DFT results

r²SCAN gives SrZnOS in P63mc a ν of the strongest IR band of 214 cm^-1, an integrated intensity of the strongest infrared absorption band of 628 km/mol, an IR intensity summed over all modes of 1817 km/mol and a highest polar LO phonon frequency of 617 cm^-1. r²SCAN gives InAlF6 in R-3 a ν of the strongest IR band of 598 cm^-1, an integrated intensity of the strongest infrared absorption band of 1016 km/mol, an IR intensity summed over all modes of 2468 km/mol and a highest polar LO phonon frequency of 725 cm^-1. r²SCAN gives La2ScSbO7 in Imma a ν of the strongest IR band of 362 cm^-1, an integrated intensity of the strongest infrared absorption band of 1863 km/mol, an IR intensity summed over all modes of 10289 km/mol and a highest polar LO phonon frequency of 696 cm^-1. r²SCAN predicts that strontium hexafluorogermanate in R-3 has a ν of the strongest IR band of 584 cm^-1, an integrated intensity of the strongest infrared absorption band of 667 km/mol, an IR intensity summed over all modes of 1811 km/mol and a highest polar LO phonon frequency of 669 cm^-1. r2SCAN+U and HSE06 predicts that nickel cobalt pyrophosphate in C2 has a ν of the strongest IR band of 1059 cm^-1, an integrated intensity of the strongest infrared absorption band of 2191 km/mol, an IR intensity summed over all modes of 8778 km/mol and a highest polar LO phonon frequency of 1240 cm^-1. r2SCAN+rVV10 and r2SCAN gives NaErCl4 in P2/c a ν of the strongest IR band of 267 cm^-1, an integrated intensity of the strongest infrared absorption band of 191 km/mol, an IR intensity summed over all modes of 924 km/mol and a highest polar LO phonon frequency of 315 cm^-1. r²SCAN predicts that Ba2BiVO6 in Cmc21 has a ν of the strongest IR band of 252 cm^-1, an integrated intensity of the strongest infrared absorption band of 1276 km/mol, an IR intensity summed over all modes of 6875 km/mol and a highest polar LO phonon frequency of 867 cm^-1. r2SCAN+U and HSE06 predicts that KLiMnO2 in C2/m has a ν of the strongest IR band of 440 cm^-1, an integrated intensity of the strongest infrared absorption band of 483 km/mol, an IR intensity summed over all modes of 2038 km/mol and a highest polar LO phonon frequency of 631 cm^-1. r2SCAN+U and HSE06 predicts that Fe2GeO5 in P-1 has a ν of the strongest IR band of 724 cm^-1, an integrated intensity of the strongest infrared absorption band of 578 km/mol, an IR intensity summed over all modes of 7281 km/mol and a highest polar LO phonon frequency of 851 cm^-1. r²SCAN gives YIn(BO3)2 in R-3 a ν of the strongest IR band of 1228 cm^-1, an integrated intensity of the strongest infrared absorption band of 5508 km/mol, an IR intensity summed over all modes of 8666 km/mol and a highest polar LO phonon frequency of 1379 cm^-1. r²SCAN predicts that calcium pyrosulfate in P-1 has a ν of the strongest IR band of 1265 cm^-1, an integrated intensity of the strongest infrared absorption band of 1368 km/mol, an IR intensity summed over all modes of 5705 km/mol and a highest polar LO phonon frequency of 1357 cm^-1. r2SCAN+U and HSE06 gives Na2Ni(SO4)2·4H2O in P21/c a ν of the strongest IR band of 3523 cm^-1, an integrated intensity of the strongest infrared absorption band of 2092 km/mol, an IR intensity summed over all modes of 19419 km/mol and a highest polar LO phonon frequency of 3552 cm^-1. r2SCAN and HSE06 predicts that SrAgZnF6 in C2/c has a ν of the strongest IR band of 379 cm^-1, an integrated intensity of the strongest infrared absorption band of 448 km/mol, an IR intensity summed over all modes of 1899 km/mol and a highest polar LO phonon frequency of 497 cm^-1. r²SCAN predicts that SrMg2Al2N4 in Cm has a ν of the strongest IR band of 557 cm^-1, an integrated intensity of the strongest infrared absorption band of 1795 km/mol, an IR intensity summed over all modes of 8689 km/mol and a highest polar LO phonon frequency of 815 cm^-1. r²SCAN predicts that BaSi2-type strontium digermanide has a ν of the strongest IR band of 113 cm^-1, an integrated intensity of the strongest infrared absorption band of 133 km/mol, an IR intensity summed over all modes of 435 km/mol and a highest polar LO phonon frequency of 289 cm^-1. r2SCAN+rVV10 and r2SCAN gives C8H11NO7 in P-1 a ν of the strongest IR band of 2052 cm^-1, an integrated intensity of the strongest infrared absorption band of 7031 km/mol, an IR intensity summed over all modes of 27529 km/mol and a highest polar LO phonon frequency of 3766 cm^-1.